1. reaction Zn(C2H5)2* → Zn(C2H5)* + C2H5* on Ir(111) precovered with 2.5 Me-amd per nm², 1.61 nm² cell, Me-amd: N,N'-dimethylacetamidinate: RPBE//rev-vdW-DF2 (remark: the saddle is mainly another motion than the bond's breaking; the clean surface's cell may differ in width) transition-state energy relative to that on the clean surface, both referenced to the gas phase 1.05 eV